First-principles data

Rh$_{3}$PtAl$_{4}$ in Pmmm, at 1.5 GPa by r2SCAN+D3(BJ)+SOC => density of states within about 0.2 eV of the Fermi level 0.253 states/eV per atom